Calculated properties

Q: What does HSE06 on r²SCAN geometries give for SnO2:Sb (P42/mnm, 6.25% of the Sn sublattice, [Sb] = 1.7×10²¹ cm⁻³) (periodic neutral impurities, r2SCAN lattice of the undoped host, spin-orbit coupling neglected) (remark: this method missed its lab check)?
A: The free-carrier optical mass for light polarised along c (rigid-band host, equal electron concentration) is 0.376 m0 and the free-carrier optical mass for light polarized perpendicular to c (rigid-band host, equal electron concentration) is 0.463 m0.

Q: What does harmonic transition-state theory on rev-vdW-DF2 give for the reaction Al(Me-amd)(C2H5)2* → Al(Me-amd)(C2H5)* + C2H5* on Al-terminated θ-CuAl2(001) (Me-amd: N,N'-dimethylacetamidinate) (remark: this method missed its lab check on barriers; the saddle has no imaginary mode on a rigid slab)?
A: The log10(kf/s⁻¹) at 200 °C is 5.3, the log10(kf/s⁻¹) at 300 °C is 6.3, the log10(kf/s⁻¹) at 400 °C is 7.1, the log10(k_rev/s⁻¹) at 300 °C, per site at unit coverages is 4.1 and the log₁₀ of the surface reaction probability per collision from the gas phase at 300 °C is -0.4.